DFT results

monoclinic (P21/c) HfO2, clamped to the polar phase's (101) plane at -2% biaxial strain, in its own lowest orientation by r2SCAN+rVV10 (remark: the monoclinic phase is strongly distorted) → Born effective charge Z* of Hf (average) 5.23 e, Born effective charge Z* of O (average) -2.61 e
tetragonal (P42/nmc) Hf0.5Zr0.5O2, clamped to the polar phase's (101) plane at -1% biaxial strain, in its own lowest orientation, one quasi-random Hf16Zr16O64 cell by r2SCAN+rVV10 → Born effective charge Z* of Hf (average) 5.33 e, Born effective charge Z* of Zr (average) 5.41 e, Born effective charge Z* of O (average) -2.68 e